- a-InGaZnO4 obtained at a quenching rate of 270 K ps⁻¹, O atom (neighbours In at 2.09 Å (which has 6 O), In at 2.10 Å (5 O), In at 2.30 Å (6 O)), 1 eV broadening applied, energies calibrated with the experimental ZnO peak, for defect-free quenched realization 8 after reorganising to a lower-energy structure: LAK with a full core hole on r²SCAN geometries (remark: not checked against measurements; a learned potential made the glass) cross section at the 1st of 3 maxima in the O K-edge NEXAFS spectrum 0.95 Mb, O K-edge XAS intensity at the top of peak 2 of 3 (as a cross section) 0.78 Mb, O K-edge absorption cross section at the 3rd of 3 peaks 0.42 Mb